| Crystal | Space group | Functional | Remark | Result |
|---|---|---|---|---|
| NiPd4 | #139 | r2SCAN meta-GGA | - | volume 14.2 Å³/atom |
| C8H9BO5 | #2 | r2SCAN+rVV10 shifted to the HSE06 gap | - | refractive index at long wavelengths 1.74; electronic permittivity 3.01; refractive index at 589 nm 1.78; birefringence at long wavelengths 0.383; birefringence at 589 nm 0.440; Abbe number 21 |
| HfZr4N6 | #63 | r2SCAN meta-GGA | - | interband ε2 (3 eV) 3.5; interband ε2 (5 eV) 6.5 |
| NdPdTl | #189 | r2SCAN meta-GGA | 4f levels left out | calculated band gap with spin-orbit coupling 0.00 eV |
| PbMnCr2O8 | #12 | r2SCAN+U shifted to the HSE06 gap | - | refractive index at long wavelengths 2.31; electronic permittivity 5.33; refractive index at 589 nm 2.59; birefringence at long wavelengths 0.085; birefringence at 589 nm 0.213; onset of direct absorption at 1 per μm 2.32 eV |
| Nb5Ir | #65 | r2SCAN meta-GGA | - | interband ε2 (0.5 eV) 106; interband ε2 (0.75 eV) 70; interband ε2 (1 eV) 55; interband ε2 (1.25 eV) 48; interband ε2 (1.5 eV) 45; interband ε2 (2 eV) 31 |
| K2NaSmCl6 | P21/c | r2SCAN+rVV10 | - | volume 28.0 Å³/atom |
| Ce3Pr5N8 | #166 | r2SCAN meta-GGA | - | volume 17.1 Å³/atom |
| SrRhCuSb2 | #129 | r2SCAN meta-GGA | - | colour CIELAB (L*) 72; colour CIELAB (a*) 7; colour CIELAB (b*) 1; colour CIELAB (C*) 7 |
| GdInO3 | #185 | r2SCAN meta-GGA | - | hole mass (in the ab plane) 6.4 m_e; hole mass (along c) 1.5 m_e |
| MgV2O4 | #15 | r2SCAN+U | - | bulk over shear modulus 2.53; longitudinal sound speed 8.17 km/s; transverse sound speed 4.16 km/s; mean sound speed 4.66 km/s; Debye temperature 631 K; minimum lattice thermal conductivity 1.9 W/(m K) |
| Pd2Ga3 | #164 | r2SCAN meta-GGA | - | interband ε2 (0.5 eV) 30; interband ε2 (0.75 eV) 31; interband ε2 (1 eV) 13; interband ε2 (1.25 eV) 13; interband ε2 (1.5 eV) 17; interband ε2 (2 eV) 24 |
| YbNiB4 | #55 | r2SCAN meta-GGA | - | interband ε2 (3 eV) 12; interband ε2 (5 eV) 6.7 |
| Y6As5 | #12 | r2SCAN+rVV10 | - | formation energy -1.64 eV/atom |
| Cs4CaU3O12 | #229 | r2SCAN meta-GGA | - | calculated band gap with spin-orbit coupling 1.56 eV |
| CsCuHgCl4 | #11 | r2SCAN+rVV10 | - | energy above hull 32 meV/atom; cohesive energy 2.80 eV/atom; density 4.83 g/cm³; formation energy with spin-orbit coupling -1.235 eV/atom |
| TaPd2Pt | #119 | r2SCAN meta-GGA | metallic, and in good metals electrons carry most of the heat | bulk over shear modulus 2.42; longitudinal sound speed 4.94 km/s; transverse sound speed 2.55 km/s; mean sound speed 2.86 km/s; Debye temperature 342 K; minimum lattice thermal conductivity 0.91 W/(m K) |
| Be2Am2SiO7 | #113 | r2SCAN meta-GGA | - | nearest neighbours (Be–O) 1.56 Å; nearest neighbours (Si–O) 1.64 Å; nearest neighbours (Am–O) 2.33 Å |
| BaYAuTe2S | #63 | r2SCAN+rVV10 | - | electron effective mass 0.58 m_e |
| YPd3Ga2 | #191 | r2SCAN meta-GGA | - | resistivity times mean free path along worst axis 17.1 ×10⁻¹⁶ Ω m² |
| La4SiSb2 | #122 | r2SCAN+rVV10 | - | nearest neighbours (La–Si) 3.04 Å; nearest neighbours (La–Sb) 3.21 Å |
| Ni4B2S6O25 | #147 | r2SCAN+U | - | elastic constant (C11) 132 GPa; elastic constant (C12) 16.4 GPa; elastic constant (C13) 48.1 GPa; elastic constant (C33) 139 GPa; elastic constant (C44) 47.9 GPa; elastic constant (C14) 1.7 GPa |
| β-RbSiH3 | - | r2SCAN meta-GGA | - | electrons per atom (filled shells, Rb 4p) 6.0; band centre from the valence band top (filled shells, Rb 4p) -11.31 eV; electrons per atom (filled shells, Si 3p) 2.9; band centre from the valence band top (filled shells, Si 3p) -2.63 eV; electrons per atom (filled shells, H 1s) 1.2; band centre from the valence band top (filled shells, H 1s) -4.81 eV |
| CdBiSb | #5 | r2SCAN+rVV10 | - | field gradient Vzz (Cd) -22.3 ×10²¹ V/m²; field gradient's asymmetry (Cd) 0.28; field gradient Vzz (Bi) -30.7 ×10²¹ V/m²; field gradient's asymmetry (Bi) 0.28; quadrupole coupling size (Bi) 313 MHz; highest NQR line (Bi) 51.9 MHz |
| Pt2CuZn6 | #12 | r2SCAN meta-GGA | - | absorption of a small sphere in water (400 to 700 nm) 18 μm²/μm³; absorption of a small sphere in water (700 to 1350 nm) 3.8 μm²/μm³ |
| Cs3Sc2US6 | #12 | r2SCAN+rVV10 | - | states at the Fermi level per eV per atom of its element (Sc 3d) 0.11; states at the Fermi level per eV per atom of its element (U 6d) 0.072; states at the Fermi level per eV per atom of its element (U 5f) 1.40; states at the Fermi level per eV per atom of its element (S 3p) 0.014 |
| Ba2Au6GeSi | #12 | r2SCAN meta-GGA | - | colour CIELAB (L*) 79; colour CIELAB (a*) 2; colour CIELAB (b*) 4; colour CIELAB (C*) 4 |
| Y5CoSb2 | #62 | r2SCAN+rVV10 | - | magnetic moment 0.00 μB/atom |
| Y2Ga3 | #43 | r2SCAN meta-GGA | - | states at the Fermi level per eV per atom of its element (Y 4d) 0.99; states at the Fermi level per eV per atom of its element (Ga 4s) 0.034; states at the Fermi level per eV per atom of its element (Ga 4p) 0.29 |
| RbNaInI3 | #11 | r2SCAN+rVV10 | - | band centre from the valence band top (filled shells, I 5p) -1.80 eV |
| Sc5TaCo6 | #71 | r2SCAN meta-GGA | - | mean Bader basin volume (Sc) 10.6 Å³; mean Bader basin volume (Ta) 15.8 Å³; mean Bader basin volume (Co) 19.0 Å³ |
| InNbO4 | P2/c | r2SCAN meta-GGA | - | electron effective mass 1.60 m_e |